{"compound": "monoclinic hafnia", "system": "W–H complex (W_Hf–H_i), charge 0, spin 1/2, about C1 symmetry, nucleus: O with 1 W at 2.01 Å, 2 Hf at 2.05 to 2.14 Å and 1 H at 2.18 Å, 2.01 Å from the atom with the most spin", "method": "DFT-HSE06", "a_iso(¹⁷O) [MHz]": 2.60, "axial component of the ¹⁷O hyperfine tensor, (A∥ − A_iso)/2 [MHz]": -7.32, "¹⁷O NQCC [MHz]": -2.97, "asymmetry parameter of the electric-field-gradient (EFG) tensor": 0.38, "spin density integrated over the atom's Voronoi cell [electrons]": 0.051, "spin-up minus spin-down p occupation in the atom's PAW sphere [electrons]": 0.019}
{"compound": "non-crystalline SiO2 with Si-CH3 groups at 4.1 per nm²", "system": "one impact of a neutral 25 eV Kr atom, normal incidence (θ = 0°), target point 0.1 Å from the highest Si atom, passing 1.28 Å from H 1.7 Å above the top and 1.40 Å from C 0.8 Å above the top, slab held at 0 K, depth below the uppermost host atom (negative values above it)", "method": "r²SCAN molecular dynamics", "remark": "the total energy wasn't well conserved; one trajectory, not a mean; a learned potential made the glass", "lattice kinetic energy of the slab at time 1.3 fs [eV]": 0.00, "lattice kinetic energy of the slab at time 10.3 fs [eV]": 0.00, "lattice kinetic energy of the slab at time 19.3 fs [eV]": 0.10, "lattice kinetic energy of the slab at time 28.3 fs [eV]": 1.01, "lattice kinetic energy of the slab at time 37.3 fs [eV]": 2.73, "lattice kinetic energy of the slab at time 47.8 fs [eV]": 4.93}
{"compound": "HfO2/GaN(0001) interface with a nearby oxygen vacancy", "system": "1.5 Å into amorphous HfO2 from interface 2 (N face, (000-1), of GaN), site bonded to 3 Hf", "method": "DFT-HSE06", "remark": "one site in one model; this method missed its lab check", "isotropic HFCC (177Hf) of the atom with the largest spin population, charge state -1 [MHz]": 75.8}
{"compound": "fluorinated ZnO(10-10) surface of wurtzite, 11.9 F per nm²", "system": "O atom (in C5H7O2; bonded to C, and to Zn of the surface; accepting an H bond from O) of reacted acetylacetone (enol) (split into C5H7O2 (on Zn) and H (on O)), coverage = 0.75/nm2", "method": "r²SCAN ΔSCF on r²SCAN+rVV10 geometries", "remark": "not checked against measurements; the surface is metastable, as it has a lower form; other products may be lower", "O 1s core-electron binding energy (CEBE) shift referenced to O attached to C in an isolated Hacac molecule [eV]": 0.77, "initial-state part of the O 1s shift (relative to O bonded to C in gaseous Hacac) [eV]": 2.03, "final-state part of the O 1s core-level shift relative to O bonded to C in gas-phase Hacac [eV]": -1.26}
{"compound": "TiC", "space_group": "Fm-3m", "system": "Ge migration by the interstitial mechanism", "method": "DFT-r2SCAN", "remark": "not checked against measurements", "Em (3D) [eV]": 3.65, "solution energy at the highest saddle point, relative to bulk Ge [eV]": 9.97, "E_int − E_min, with E_int for the true interstitial and E_min for the lowest-energy form, on a host site [eV]": 1.43, "activation energy for migration as a true interstitial, with no stop on a host atom's site [eV]": 2.23}
{"compound": "Sn_4/CH3–Si(111) (one CH3 on each top-layer Si atom)", "system": "lowest-energy isomer identified, without surface reaction", "method": "HSE06+D3(BJ)//r²SCAN+rVV10", "remark": "the same calculation in r2SCAN+rVV10 missed its lab check", "cluster binding energy per atom vs. separated adatoms on the surface (positive = bound) [eV]": 1.95, "cohesive energy per atom of the adsorbed cluster, including its bonding to the surface, vs. free atoms (positive = bound) [eV]": 2.44, "fragmentation energy, N → 2 + 2 atoms, both fragments adsorbed [eV]": 3.85}
{"compound": "single N atom on free-standing 1L h-BN with a 21.8° 5–7 tilt grain boundary and B–B bonds", "system": "after relaxation the defect differs on its two sides, one called upper", "method": "HSE06-D3(BJ) on r²SCAN+rVV10 geometries", "remark": "r2SCAN+rVV10 missed the one such barrier measured; bonds of the sheet break open; changing places with one of the sheet's atoms may be far easier; partly strain, at r2SCAN+rVV10's lattice constant", "ΔE from the free atom to the saddle point for through-sheet diffusion [eV]": -1.45, "saddle-point energy for passage through the sheet, referenced to ½ N2 [eV]": 3.42, "penetration TS energy referenced to an adatom on the defect-free sheet [eV]": -1.25}
{"compound": "glassy ZnSnO3", "system": "reaction Sn-O + H2 → Sn-H + H-O of one molecule with one Sn-O bond, at one 1.96 Å bond chosen for a low-lying TS, where the attacked Sn has 5 O neighbors and the leaving O has 2 Zn and 1 Sn, at 104° and 124° to the bond", "method": "r²SCAN+rVV10", "remark": "barely checked against measurements; a learned potential made the glass; probably about 0.2 eV too low, to judge by coupled cluster on molecules; the search is unsure in glasses with a metal; reducing the cations instead may be far more favourable; the attacked bond doesn't fully break; the energy may include a settling of the glass; a higher saddle may lie on the way", "energy of the transition state with respect to the separated reactants (free molecule and glass) [eV]": 1.11}
{"compound": "lanthanum- and titanium-doped Pca2_1 Hf0.5Zr0.5O2 with the two dopants on 12.5% and 6.25% of the cation sites respectively and 3.12% of the O sites vacant for charge compensation", "system": "unstressed, one Hf13Zr13La4Ti2O62 special quasi-random structure, single-domain, long axis labelled 1, positive 3 along the polarization relative to the fluorite parent phase", "method": "DFT (LDA)", "remark": "not checked against measurements; the polar phase is strongly distorted", "piezoelectric charge coefficient (d31) [pm/V]": 4.4, "piezoelectric charge coefficient (d32) [pm/V]": -0.2, "piezoelectric charge coefficient (d15) [pm/V]": 6.6, "piezoelectric charge coefficient (d24) [pm/V]": 16.5}
{"compound": "adsorbed Ag monomer at a type-B step (triangular microfacet) on Zr(0001)", "method": "transition-state theory on r²SCAN+rVV10 with PBEsol's prefactor", "remark": "this method missed its lab check on barriers; the slab's magnetism may be an artefact", "k_terrace per path for hopping (T = 25 °C) [s⁻¹]": 4.8e+10}
{"compound": "α-aluminum oxide", "space_group": "R-3c, no. 167", "system": "N–Si complex (N_O–Si_Al), lowest-energy configuration for each charge state", "method": "DFT-HSE06", "remark": "not checked against measurements", "minimum principal component of the elastic dipole tensor for q = 0 (positive = expansive) [eV]": -2.6, "intermediate eigenvalue of the elastic dipole tensor in charge state 0 (positive for lattice expansion) [eV]": -1.6, "largest principal value of the elastic dipole tensor in charge state 0 (positive for lattice expansion) [eV]": -0.2}
{"compound": "rutile titania", "space_group": "P42/mnm, no. 136", "system": "substitutional Tc on the Ti site (Tc_Ti), spin magnetic moments of 3 and 4 μB in charge states -2 and -3, respectively", "method": "DFT-HSE06", "remark": "depends on the cell's size; the host also self-traps holes; from an extrapolated curve; such barriers missed their lab check, and real ones can be far lower", "activation barrier for capture of a hole at charge -3, Marcus model [eV]": 2.02}
{"compound": "clean m-ZrO2(-111)", "system": "Cl atom (bonded to Ti, and to Zr of the surface; one of 3 alike) of intact adsorbed TiCl4, coverage = 0.75/nm2", "method": "HSE06 ΔSCF on r²SCAN+rVV10 geometries", "remark": "not checked against measurements", "Cl 2p3/2 BE shift (reference: Cl attached to Ti in TiCl4 vapor) [eV]": -1.95}
{"compound": "aqueous species Ir(C6H5N3)(OH)(H2O)4²⁺", "system": "octahedral, singlet, ligand bound by 1 ring N, protonated at ring N; ligand, in any protonation state: benzotriazole", "method": "B3LYP-D4/C-PCM with no outer waters", "O–H bond length for the most positively charged H [angstrom]": 0.975, "ZPVE [kJ/mol]": 595.4, "coordination number of Ir": 6}
{"compound": "vacuum-separated ZrO2 (111) slab containing 6 cation planes and constructed from the non-centrosymmetric orthorhombic structure (space group Pca2_1)", "system": "polar axis c, with 1 × (OH⁻ added on the positive face and H⁺ added on the negative face), doped with 1 Ge for Zr per 46 Å² cell, dopants in the outermost cation layer at the polarization's positive face", "method": "r²SCAN+rVV10", "remark": "not checked against measurements", "energy of solution of germanium from rutile GeO2, forming monoclinic ZrO2 [eV per Ge]": 0.502}
{"compound": "wurtzite GaN", "space_group": "P63mc", "system": "K on Ga's site, charge 0, spin 1, about Cs symmetry, nucleus: K with 5 N at 2.35 to 3.05 Å, part of the defect, 2.35 Å from the atom with the most spin", "method": "PBEsol on HSE06 geometries", "remark": "the isotropic part lacks core polarization", "isotropic ³⁹K hyperfine coupling a [MHz]": -3.74, "b for ³⁹K (A∥ = a + 2b) [MHz]": 2.29}
{"compound": "glassy ZrSiO4", "system": "reaction Si-O + H2 → Si-H + H-O of one molecule with one Si-O bond, before adsorption, representative 1.65 Å Si–O bond, attacked Si with 4 O neighbours, leaving O with 1 Si + 2 Zr neighbours at 98°, 139° to the bond", "method": "r²SCAN+rVV10", "remark": "a learned potential made the glass", "q_Bader(attacked Si) [e]": 3.22, "atoms-in-molecules (AIM) net charge of the leaving oxygen [e]": -1.50}
{"compound": "amorphous Ga-Zn oxide (Ga:Zn = 1:5)", "system": "O atom (bonded to 3 Zn at 1.92 to 1.98 Å), defect-free, quenched sample 7", "method": "r²SCAN with semicore states", "remark": "such values missed their lab check; a learned potential made the glass", "oxygen-17 quadrupolar coupling C_Q [MHz]": 3.63}
{"compound": "the reaction cyclo[C(CH2CH2)CHCHCHCH]* → cyclo[C(CH2CH)CHCHCHCH]* + H* on Ir(100)", "method": "harmonic transition-state theory on rev-vdW-DF2", "remark": "this method missed its lab check on barriers", "200 °C forward rate constant, log10(k/s⁻¹)": 12.5, "300 °C forward rate constant, log10(k/s⁻¹)": 12.6, "400 °C forward rate constant, log10(k/s⁻¹)": 12.6, "300 °C reverse rate constant per site at unit coverages, log10(k/s⁻¹)": 7.1}
{"compound": "amorphous In-Ga-Zn oxide (In:Ga:Zn = 4:1:1)", "system": "O atom (bonded to 3 In and 1 Ga; to 2 In and 1 Ga without the defect; 3.07 Å from the defect) at an O vacancy (charge 0; the missing O was bonded to 4 In; nearest metals In at 1.8 Å, In at 2.0 Å, In at 2.4 Å, In at 2.7 Å and In at 3.6 Å)", "method": "LAK on r²SCAN geometries", "remark": "such values missed their lab check; a learned potential made the glass; it may ionize in a larger cell", "oxygen-17 quadrupolar coupling C_Q [MHz]": 3.80}
{"compound": "molybdenum (Mo)", "space_group": "Im-3m, no. 229", "system": "randomly placed Sb atoms on Mo sites, concentration of 12.0 per 100 host sites", "method": "r²SCAN on PBEsol geometries", "approx. Mo share of PDOS(EF) [%]": 97, "approx. Sb share of PDOS(EF) [%]": 3}
{"compound": "the reaction Rh(acac)(cod)* → Rh(acac)* + cod* on Rh(211) precovered with 7.9 O per nm²", "system": "1.78 nm² cell, acac: acetylacetonate, cod: 1,5-cyclooctadiene", "method": "rev-vdW-DF2", "remark": "the surface itself rearranges; DFT didn't follow the whole path", "Rh-C bond length in the transition state (breaking bond) [angstrom]": 2.14, "absolute value of the transition-state imaginary frequency, frozen slab [1/cm]": 42, "net adsorbate charge at the transition state from Bader analysis [e]": 0.76, "zero-point vibrational energy correction to the forward reaction barrier [eV]": -0.06}
{"compound": "reaction of adsorbed MoF5 with adsorbed H to produce adsorbed MoF4 and HF on the Mo/N-terminated (001) surface of β-Mo2N", "method": "harmonic transition-state theory on RPBE//rev-vdW-DF2", "remark": "a lower minimum than the products' lies just after the saddle; the path's real top is probably higher; only an estimate, as no saddle converged", "300 °C reverse rate constant per site at unit coverages, log10(k/s⁻¹)": 9.0}
{"compound": "[Au(NH2OH)2]+ in water", "system": "linear, singlet, ligand bound by 2 amine N, protonated at O on N ×2; ligand, in any protonation state: hydroxylamine", "method": "B3LYP-D4/C-PCM with no outer waters", "O–H bond length for the most positively charged H [angstrom]": 0.973, "ZPVE [kJ/mol]": 228.0, "coordination number of Au": 2}